{"formula": "AgCuNiSn", "sg": "Pmm2", "xc": "DFT (r2SCAN)", "remark": "doubtful: it relaxed to a cell whose proportions differ from the given one's by over 8%", "electronic density of states near the Fermi level (within about 0.2 eV) [states/eV per atom]": 0.370}